Calculated properties

Sn2InN (space group R3m) | RPA@r²SCAN | formation energy from the elements: 0.30 eV per atom
V5NbC2N4 (space group Amm2) | r²SCAN | density: 6.122 g/cm3 | average nearest-neighbor distance: 1.975 angstrom | a-axis lattice constant: 5.427 angstrom | b-axis length: 8.578 angstrom | cell length c: 4.984 angstrom | average first-shell bond length around the V site: 2.025 angstrom